Within PBEsol, the band of the symmetric N-C stretch of CH3 bonded to N (one mode per cell) at the reacting site before the step O-H* + O-SiMe2(NMe2)* → (O)2SiMe2* + HNMe2 (earlier: SiMe2(NMe2)2 binds at O-H and loses NMe2 as HNMe2) on amorphous SiO2 with a surface OH density of 4.1 nm⁻² (computational cell 1.5 nm² in area) (remark: one small patch, and a learned potential made the glass) is found to have a mean length of the stretching bonds of 1.467 Å.